Formula; Symmetry; System; Theory; Remark; Result; measured
In4GaAs4Sb; Imm2; (1 0 0) facet, 8.6 Å film; r²SCAN; -; "mean NN distance 2.599 Å; slab thickness between the outermost nuclei 7.275 Å; minimum interatomic distance 2.435 Å"; -
Ba3Sr3La2In8; I4/mmm; -; r²SCAN; -; ΔEf -0.6 eV per atom; -
Co2FeSi; Fm-3m; Sb substituting for Si, 1 in 8; optPBE-vdW; -; substitution energy 2.1 eV; -
Zn6S3Se2Te; C222; neutral Se vacancy (VSe), 24-atom cell, from the pure elements; DFT-LDA; doubtful: it includes the strain energy of another functional's geometry; ΔEf 3.9 eV; -
dreyerite (bismuth vanadate); -; (1 0 0) facet, 3.7 Å film; r2SCAN+D3(BJ)-ATM; -; E_surf 0.5 J m-2; -
HfGe2; P6222; -; HSEsol; -; computed Eg 0.0 eV; HfGe2 (Cmcm): band gap = 0 eV (a metal, no gap)
Sc5Si6; P2/m; Ti substituting for Sc (site 2 of 3), 1 in 20; r2SCAN+D3(BJ); -; substitution energy 0.4 eV; -
AgInBi; F-43m; (1 1 0) facet, 9.6 Å film; HSE03; -; work function 4.1 eV; -
HfSnSe2Te2; C2/m; (100) surface, 12.5 Å film; DFT-LDA; -; DOS near EF (about ±0.2 eV) 0.408 states/eV per atom; -
MnRhP; P-62m; As-for-P substitution (AsP) (next to 3 Mn and 6 Rh), 1 in 9; r²SCAN; -; substitution energy 0.8 eV; -
Mg6MnO8; Fm-3m; neutral O self-interstitial (O_i), 30-atom cell; HSE; -; greatest distance moved by any host atom 0.441 Å; -
BiInSb2Te6; -; Br-for-Te substitution (BrTe) (next to 1 In and 2 Sb) in a sheet, 1 in 12; HLE17; doubtful; work function 5.5 eV; -
Ca4PdAg; P4/mmm; neutral antisite Ag on the Pd sublattice (AgPd), 24-atom cell; r²SCAN; -; DOS near EF (about ±0.4 eV) 0.615 states/eV per atom; -
La2Rh5B4; Fmmm; Pt-for-Rh substitution (PtRh) (site 1 of 3), 1 in 15; GGA-PBEsol; -; DOS near EF (about ±0.4 eV) 0.385 states/eV per atom; -
Zr3Nb2Ge3; P63/mcm; neutral antisite Zr on the Nb sublattice (ZrNb), 32-atom cell, from the pure elements; GGA-PBEsol; -; ΔEf -0.3 eV; -
NbRu3; I4/mmm; Ir-for-Ru substitution (IrRu) (site 2 of 2), 1 in 24; MS-B86bl; doubtful: it includes the strain energy of another functional's geometry; substitution energy -0.8 eV; -
MgSc3Fe8; R3m; -; GGA-PBEsol; -; "DOS near EF (about ±0.4 eV) 0.905 states/eV per atom; spin polarization around the Fermi energy -2.32 %; maximum local spin moment 1.607 μ_B"; -
MgSn3Zn2O6; Cm; neutral antisite Mg on the Zn sublattice (MgZn) (site 1 of 2), 24-atom cell, from the pure elements; r2SCAN+D3(BJ)-ATM; -; ΔEf -2.3 eV; -
BaCaPb; P4/nmm; (1 0 1) facet, 8.9 Å film; GGA-PBEsol; -; ionization energy 3.6 eV; -
Ca2MgO3; P-3m1; -; GGA-PBEsol; -; "directional harmonic mean hole mass ⟨1/mh*⟩⁻¹ 0.891 mₑ; shear modulus (VRH average) 80.78 GPa; Young's modulus (Voigt–Reuss–Hill average) 199.4 GPa; C11 225.4 GPa; C12 78.97 GPa"; -
γ′-trinickel aluminide; -; Au-for-Al substitution (AuAl), 1 in 8; r²SCAN; -; "lattice constant a 3.547 Å; avg. dopant–NN distance (12 neighbors) 2.561 Å; atomic volume change ΔΩ/Ω0 1.770 %"; -
Hf2IrRhCo2Ga2; P-4m2; -; GGA-PBEsol; -; volume per atom 14 Å³/atom; -
BaPd6Si4; P-6m2; Ga-for-Si substitution (GaSi) (8-fold site), 1 in 12; HSE; -; DOS near EF (about ±0.4 eV) 0.312 states/eV per atom; -
silver thiophosphate; Pmn21; I-for-S substitution (IS) (site 2 of 3), 1 in 16; MACE-MPA-0 (machine-learned potential); -; substitution energy 0.4 eV; -